Computed values

| formula | space group | case | method | remark | result |
|---|---|---|---|---|---|
| zinc-blende GaP | F-43m | N on P's site next to O on P's site, charge 0, Cs symmetry | RPBE at r2SCAN's lattice | - | average O–Ga bond length (3 bonds of the defect O, 64-site supercell, single k-point) 2.038 Å; average N–Ga bond length (4 bonds of the defect N, 64-site supercell, single k-point) 2.059 Å |
| zinc-blende GaAs | F-43m | Ga on As's site next to O on As's site, charge +1, C1 symmetry | r²SCAN | the ground state's spin is unsure; the cell may be too small | average O–Ga bond length (3 bonds of the defect O, 64-site supercell, single k-point) 1.995 Å; total spin moment m_spin 0 Bohr magnetons |